Cu2ZnSnSSe3 (P1, triclinic) by LDA => calculated largest eigenvalue gap in the neighborhood of the Fermi level 0.212 eV, calculated highest occupied to lowest unoccupied eigenvalue gap 0.021 eV; vs lab value: Cu2ZnSn(S0.25Se0.75)4 (alloy, kesterite, I-4): optical gap 1.1 eV (film, solar cell absorber, S/(S+Se) ratio by EDS, external quantum efficiency)
Al6PAs5 (C2, monoclinic) by vdW-DF-cx => hole conductivity effective mass (directional harmonic mean) 0.254 m₀
tantalum molybdenum oxide TaMoO4 (I41md, tetragonal) by PET-OMat-S (machine-learned potential) (remark: doubtful: it relaxed to a cell whose proportions differ from the given one's by over 8%) => polycrystalline shear modulus in the Voigt-Reuss-Hill approximation 84.06 GPa, E_Hill 221.6 GPa, C11 427.9 GPa, C12 24.42 GPa, C13 140.8 GPa, C33 363.5 GPa
ordered Hf0.8Zr0.2S2 (P-3m1, trigonal), vanadium substituting for Hf (site 1 of 2), 1 in 12 by r2SCAN+D3(BJ)-ATM => total spin magnetic moment of the cell 1 μ_B, largest local magnetic moment (spin contribution) 1.200 μ_B
intermetallic Rh3Ga2Al2 (R-3m, rhombohedral), (0001)-oriented surface, 20.2 Å film by r2SCAN+SOC => WF 4.82 eV
yttrium scandium indium nitride YSc6InN8 (C2/m, monoclinic), neutral vacant N site (next to 5 Sc and 1 Y), 32-atom cell by HSE => calculated largest eigenvalue gap in the neighborhood of the Fermi level 0.797 eV, calculated highest occupied to lowest unoccupied eigenvalue gap 0.000 eV
ordered ZnS0.25Te0.75 (P3m1, trigonal), Au substituting for Zn (site 4 of 4), 1 in 16 by r²SCAN => a-axis lattice constant 4.186 angstrom, unit-cell parameter c 13.88 angstrom, mean distance between the dopant and its 4 nearest neighbours 2.681 angstrom, relative change in volume per atom 0.171 %
GaAl4Se7 (Pmn21), neutral Al vacancy (site 1 of 2), 24-atom cell by LDA (remark: doubtful: the average over energy may be far from the value at the Fermi level itself, and can even change the other way) => density of states N(E) averaged over approximately EF ± 0.4 eV 0.238 states/eV per atom
barium cadmium oxide BaCdO2 (Pnma, orthorhombic), (0 0 1)-oriented surface, 17.9 Å film by HSE03 => calculated minimum direct energy gap 2.321 eV
ordered Sc0.375In0.375Ga0.25N (C2/m, monoclinic), neutral Ga antisite on the In site (site 1 of 2), 48-atom cell by GW (G0W0 from PBEsol) => calculated largest eigenvalue gap in the neighborhood of the Fermi level 1.988 eV, calculated highest occupied to lowest unoccupied eigenvalue gap 1.988 eV
WAl5 (P6322), Y substituting for W, 1 in 8 by r²SCAN => a-axis lattice constant 4.909 angstrom, unit-cell parameter c 8.921 angstrom, mean distance between the dopant and its 12 nearest neighbours 2.894 angstrom, relative change in volume per atom 2.697 %
La4AsTe3 (R-3m, rhombohedral) by PET-MAD-S 1.6 (machine-learned potential) => mean atomic volume 32.8 Å³ per atom
ordered GeS0.25Se0.75 (Cmc21, orthorhombic), sheet, 2 layers by rev-vdW-DF2 (remark: doubtful) => CBM effective mass 2.11 m₀
intermetallic Y2CuGa (Fm-3m, cubic) by mBEEF (remark: doubtful: it includes the strain energy of another functional's geometry) => heat of formation -0.49 eV/atom
Hf2MnCo3 (R-3m), Ir substituting for Co, 1 in 12 by r²SCAN => a-axis lattice constant 4.972 angstrom, unit-cell parameter c 11.96 angstrom, mean distance between the dopant and its 6 nearest neighbours 2.544 angstrom, relative change in volume per atom 1.563 %
intermetallic NbMoNi2Al4 (P-4m2, tetragonal), neutral Al antisite on the Ni site, 32-atom cell by r²SCAN => mean radial displacement of the defect's first coordination shell (positive outward) 0.047 angstrom, max. displacement of host atoms 0.091 angstrom
hafnium tantalum tungsten carbide HfTa2WC4 (P2/m, monoclinic) by GGA-PBEsol => heat of formation -0.59 eV/atom
intermetallic Nb14WFe (P4/mmm, tetragonal) by HISS => density of states N(E) averaged over approximately EF ± 0.4 eV 0.927 states/eV per atom
anticotunnite Mg2Si, (0 1 0)-oriented surface, 6.3 Å film by vdW-DF2 (remark: doubtful: it includes the strain energy of another functional's geometry) => E_surf 0.74 J/m2
BaSi2 (P6/mmm) by HSE12 => density of states N(E) averaged over approximately EF ± 0.4 eV 0.424 states/eV per atom
half-Heusler YbPtBi, Pd substituting for Pt, 1 in 16 by r²SCAN => substitution energy E_sub 0.28 eV
Ni5SiSe2 (I4/mmm, tetragonal), sheet, 1 layer by HSE06+D3(BJ) => calculated VBM–CBM gap 0.00 eV
ordered Sr0.5Ca0.5Ga (Amm2, orthorhombic), (1 1 0)-oriented surface, 9.1 Å film by r²SCAN (remark: doubtful: it includes the strain energy of another functional's geometry) => E_surf 0.69 J/m2
intermetallic Ta2Nb5Rh (I4/mmm, tetragonal), neutral Rh antisite on the Nb site (next to 2 Nb, 2 Rh and 4 Ta), 32-atom cell, from the pure elements by HSE (remark: doubtful: it includes the strain energy of another functional's geometry) => E_f -0.67 eV
ordered Mg0.25Cd0.25Zn0.5Te (R3m, rhombohedral), (11-20)-oriented surface, 6.6 Å film by LDA => EA 3.53 eV
Mg3Ga2SnO8 (Cm), Al substituting for Mg (site 1 of 3), 1 in 6 by PET-OMat-S (machine-learned potential) => substitution energy E_sub -0.50 eV
Ga6AlAsSb6 (Imm2, orthorhombic), Sn substituting for Sb (site 3 of 3), 1 in 12 by r²SCAN => a-axis lattice constant 4.282 angstrom, cell length b 30.12 angstrom, unit-cell parameter c 6.065 angstrom, mean distance between the dopant and its 4 nearest neighbours 2.619 angstrom, relative change in volume per atom 0.020 %
tantalum molybdenum nitride Ta5MoN6 (P31m, trigonal) by r²SCAN => density of states N(E) averaged over approximately EF ± 0.4 eV 0.282 states/eV per atom
In2Al3P2As3 (Cm), neutral Al-on-P antisite (next to 4 Al), 30-atom cell by r²SCAN (remark: doubtful) => total spin magnetic moment of the cell 0.500 μ_B, largest local magnetic moment (spin contribution) 0.073 μ_B
calcium lead bromide CaPb2Br6 (C2/m, monoclinic), sheet, 2 layers by rVV10 => cleavage energy 0.28 J/m2
FeSi-type PtAl, Ru substituting for Pt, 1 in 16 by GGA-PBEsol => density of states N(E) averaged over approximately EF ± 0.4 eV 0.328 states/eV per atom
BaMgAsF (P4/nmm), (100) surface, 13.1 Å film by r2SCAN+SOC (remark: doubtful: it includes the strain energy of another functional's geometry) => E_surf 0.81 J/m2